DFT results

Crystal; Symmetry; Case; Theory; Remark; Result
gaseous TaCl4(OSiMe3); -; name: tetrachloro(trimethylsiloxo)tantalum; ωB97M-V//ωB97X-D3(BJ); not checked against measurements; "VIE 10.68 eV; adiabatic ionisation energy (cation relaxes to weakly associated fragments) 9.30 eV; electron affinity (vertical) 1.93 eV; adiabatic electron affinity Eea 2.27 eV; vertical detachment energy of the anion 2.66 eV"
amorphous Al2O3 with 7.2 OH per nm²; -; "reaction Mo(NMe2)4 → Mo(NMe2)3* + NMe2* (with one of the surface's OH pulled off it and onto the Mo in the product's settled form, so that the unit has no bond to the surface; Mo(NMe2)4 = tetrakis(dimethylamido)molybdenum), 1.11 nm² cell"; optB88-vdW//r2SCAN+rVV10; "not checked against measurements; a product has no bond to the surface, and might desorb; one patch of a glass that a learned potential made; other bonds change too; the slab has a lower form"; reaction energy with the products still adsorbed and the surface annealed, referenced to the separated reactants -0.78 eV
fluorinated wurtzite ZnO(10-10), with 11.9 F per nm²; -; "Cl atom (in ClMoO2; bonded to Mo) of reacted MoO2Cl2 (split into ClMoO2 (on F, O and Zn) and Cl (on Zn)), adsorbed at an areal density of 0.75/nm²"; PBEsol ΔSCF on r2SCAN+rVV10 geometries; "not checked against measurements; the surface is metastable, as it has a lower form; other products may be lower"; Cl 2p3/2 core-level shift with respect to Mo-bound Cl in gaseous MoO2Cl2 -0.90 eV
extra In atom in porous organosilicate dielectric (SiCOH) with 2 CH3 : 3 Si; -; defect charge +1, energetically preferred site of each cell, arithmetic mean over cells; r2SCAN; the glass is a bond-switching model; "electrons lost by In according to Bader charge analysis 0.88 e; net spin magnetization 0 μB"
the reaction Co(CH2CHCH)* → Co* + CH2CHCH* on Co(0001); -; -; harmonic transition-state theory on optB88-vdW//rev-vdW-DF2; "the same calculation in rev-vdW-DF2 missed its lab check on barriers; the saddle has no imaginary mode on a rigid slab"; "log10(kf/s⁻¹) at 200 °C 11.9; log10(kf/s⁻¹) at 300 °C 12.1; log10(kf/s⁻¹) at 400 °C 12.2; log10 of the reverse reaction rate per site in s⁻¹ at unit coverages and 300 °C 11.5"
clean TiN(100); -; reaction Mo(C6H6)2 → C12H11Mo* + H* (by C-H scission, with the H going to the surface's N), 1.16 nm² supercell; RPBE//r2SCAN+rVV10; "not checked against measurements; a structure isn't fully relaxed"; energy of the adsorbed products relative to the separated reactants 1.57 eV
gaseous AcOEt; -; name: ethyl acetate; binary-encounter-Bethe (BEB) theory on Hartree-Fock orbitals with an ωB97M-V threshold; -; maximum total electron-impact ionization cross section 12.1 Å²
CuI(110); -; reaction Cu* + I* + HNMe2(g) → Cu(NMe2)* + HI(g) at a top Cu atom (originally bonded to 3 I), 1.52 nm² cell; RPBE//r2SCAN+rVV10; "not checked against measurements; includes a rearrangement of the surface"; reaction energy for uptake of the ligand 1.77 eV
cubic Cu (copper); Fm-3m, cubic; cleavage fracture on a (111) plane decorated with Ni_Cu substitutional defects, nickel sheet concentration 4.52/nm², equivalent to 1 in every 4 primitive planar cells, neutral supercell, split at an interlayer distance of 2.06 Å; r2SCAN; not checked against measurements; energy per unit cross-sectional area to cleave into two relaxed surfaces 3.33 J/m2
the reaction SiBrI2* → SiBrI* + I* on Si-terminated C54-TiSi2(111); -; -; harmonic transition-state theory on rev-vdW-DF2; this method missed its lab check on barriers; "log10(kf/s⁻¹) at 200 °C 11.5; log10(kf/s⁻¹) at 300 °C 11.6; log10(kf/s⁻¹) at 400 °C 11.7; log10 of the reverse reaction rate per site in s⁻¹ at unit coverages and 300 °C 9.8"
adsorbed cyclo-CCHCH(O)CH2CH2CH on the (0001) surface of ruthenium; -; -; rev-vdW-DF2; -; "Bader net charge Q_ads -0.93 e; ΔΦ (after minus before adsorption) at one adsorbate per 1.02 nm² -0.76 eV; highest harmonic wavenumber of the adsorbate 2979 cm⁻¹"
bromine atom bound to the bare iridium(111) surface; -; areal density of adsorbates: 0.98 nm⁻²; RPBE; the same calculation in r2SCAN+rVV10 missed its lab check; "Ead (negative values indicate attraction to the surface) -2.39 eV; ΔE_ads relative to ½ Br2(g) -1.27 eV"